Calculated properties

Q: What does DFT-r2SCAN give for Yb2Cr2C3 in C2/m?
A: The Cr-site Vzz is -3.77 ×10²¹ V/m², the asymmetry parameter of the electric field gradient at Cr is 0.92, the magnitude of e²qQ/h at the Cr site is 13.7 MHz and the highest nuclear quadrupole resonance frequency of chromium is 7.74 MHz.

Q: What does DFT-r2SCAN give for MnPd9Cu2 in P4/mmm (remark: metallic, and in good metals electrons carry most of the heat)?
A: The B/G ratio is 3.18, the compressional wave velocity is 4.72 km/s, the shear wave velocity is 2.22 km/s, the vm is 2.50 km/s, the Debye temperature is 306 K and the κL,min is 0.86 W m⁻¹ K⁻¹.

Q: What does DFT-r2SCAN give for cubic FeMoSb in F-43m, cubic?
A: The CIELAB lightness is 78, the CIE 1976 a* coordinate is 5, the color parameter b* is 2 and the chroma (C*ab) is 6.

Q: What does DFT-r2SCAN give for La6CoRu2Au in R3?
A: The shortest La–Co distance is 2.71 Å, the shortest La–Ru distance is 2.86 Å and the shortest La–Au distance is 3.05 Å.

Q: What does DFT-r2SCAN give for Ni2RhP in Cmcm?
A: The reflectance at 450 nm is 49 %, the reflectance at 550 nm is 56 %, the reflectance at 633 nm is 56 % and the reflectance at 650 nm is 57 %.

Q: What does DFT-r2SCAN give for Zr5FeSb2 in I4/mcm?
A: The ΔHf is -0.6 eV per atom.

Task: estimate the DFT-r2SCAN result for monoclinic O6ThTi2 in C2/c, monoclinic.
Answer: Th-site Vzz -20.2 ×10²¹ V/m², asymmetry parameter of the electric field gradient at Th 0.54, magnitude of e²qQ/h at the Th site 1520 MHz, highest nuclear quadrupole resonance frequency of thorium 434 MHz, Ti-site Vzz -2.83 ×10²¹ V/m² and asymmetry parameter of the electric field gradient at Ti 0.79

Task: estimate the DFT-r2SCAN result for Y3Co2Cu in P4/mmm.
Answer: stiffness matrix element C11 140 GPa, stiffness matrix element C12 37.0 GPa, stiffness matrix element C13 45.6 GPa, stiffness matrix element C33 132 GPa, stiffness matrix element C44 39.3 GPa and stiffness matrix element C66 39.7 GPa

Task: estimate the DFT-r2SCAN result for trigonal O6PtPuSr in P-31c, trigonal.
Answer: net magnetization 0.2 Bohr magnetons per atom

Task: estimate the r2SCAN+rVV10 result for orthorhombic AsHgPSr2 in Cmc21, orthorhombic.
Answer: avg. Bader charge (Sr) 1.43 e, avg. Bader charge (Hg) -0.17 e, avg. Bader charge (As) -1.40 e and avg. Bader charge (P) -1.28 e

Q: What does DFT-r2SCAN give for hexagonal MgNi2Si in P63/mmc, hexagonal?
A: The real relative permittivity (n² − k²) at 633 nm is -7.0 and the optical dielectric constant (imaginary part, 633 nm) is 18.

Task: estimate the DFT-r2SCAN result for orthorhombic Co3P2Yb in Pmmn, orthorhombic.
Answer: Js 0.10 T and spin polarization P at the Fermi energy 38 %

Q: What does DFT-r2SCAN give for orthorhombic PdScSe3Y in Cmcm, orthorhombic?
A: The electron band mass is 0.66 m_e.

Task: estimate the r2SCAN+U result for TlZn2PuCl8 in R-3.
Answer: shortest Zn–Cl distance 2.18 Å, shortest Pu–Cl distance 2.74 Å and shortest Tl–Cl distance 3.68 Å

Task: estimate the r2SCAN+rVV10 result for triclinic C14H11BrN2O4 in P-1, triclinic.
Answer: effective electron mass at 9° to the ab-plane normal 4.0 m_e, effective mass mn* for electrons 9° away from the a axis 13 m_e and conduction-band effective mass 2° off the ac-plane normal 17 m_e

Task: estimate the DFT-r2SCAN result for orthorhombic RuSiV in Ima2, orthorhombic.
Answer: average Bader volume of V 10.0 Å^3, average Bader volume of Ru 17.1 Å^3 and average Bader volume of Si 13.2 Å^3

Q: What does DFT-r2SCAN give for YbCu4Ga8 in I4/mmm?
A: The G-modulus is 39.1 GPa, the Young's modulus is 103 GPa, the negative ratio of transverse to axial strain is 0.32, the density ρ is 8.30 g/cm^3, the inverse volume compressibility is 96.5 GPa and the universal anisotropy is 0.41.

Task: estimate the r2SCAN+rVV10 shifted to the HSE06 gap result for monoclinic AgAu2RbS2 in C2/m, monoclinic.
Answer: refractive index at 589 nm at 10° to the c axis 2.46, refractive index (589 nm, nearly ⊥ bc plane) 2.64 and b-axis refractive index at 589 nm 2.80

Task: estimate the DFT-r2SCAN result for monoclinic Cu3La2Ni2 in C2/m, monoclinic.
Answer: avg. Bader charge (La) 1.40 e, avg. Bader charge (Ni) -0.71 e and avg. Bader charge (Cu) -0.46 e

Q: What does r2SCAN+rVV10 give for orthorhombic Ba5Bi2Si in Pnma, orthorhombic?
A: The avg. Bader charge (Ba) is 1.16 e, the avg. Bader charge (Si) is -2.09 e and the avg. Bader charge (Bi) is -1.86 e.

Q: What does r2SCAN+rVV10 give for orthorhombic As2SbY3 in Immm, orthorhombic?
A: The unscreened Drude ħω_p is 2.05 eV, the lowest principal unscreened plasma frequency is 1.96 eV, the lowest-energy plasmon is 15.93 eV, the total solar absorptance of an opaque surface is 62 %, the visible light transmittance of a 10 nm film is 38 % and the width of the photon-energy range with hyperbolic dispersion is 0.00 eV.

Q: What does DFT-r2SCAN give for rhombohedral Cu2LaMg in R-3m, rhombohedral?
A: The plasma energy ħω_p is 4.98 eV, the Fermi velocity vF (rms) is 5.34 ×10⁵ m/s, the resistivity–mean free path product (ρλ) is 11.7 ×10⁻¹⁶ Ω m², the min. plasma freq. is 3.21 eV, the plasma frequency along the direction where it is highest is 5.66 eV and the product of resistivity and electron mean free path along the most favourable axis is 9.25 ×10⁻¹⁶ Ω m².

Task: estimate the r2SCAN shifted to the HSE06 gap result for rhombohedral K2NpO12Ta3 in R-3m, rhombohedral.
Answer: static refractive index n(0) 2.02, ε_inf 4.08, RI at 589 nm 2.10, long-wavelength Δn 0.008, Δn at 589 nm 0.020 and energy at which direct absorption first reaches 1 per micrometre 3.45 eV

Task: estimate the DFT-r2SCAN result for tetragonal AlB2Co5Ti2 in P4/mbm, tetragonal.
Answer: plasma energy ħω_p 2.88 eV, Fermi velocity vF (rms) 2.87 ×10⁵ m/s, resistivity–mean free path product (ρλ) 19.0 ×10⁻¹⁶ Ω m², min. plasma freq. 1.63 eV, plasma frequency along the direction where it is highest 4.42 eV and product of resistivity and electron mean free path along the most favourable axis 9.16 ×10⁻¹⁶ Ω m²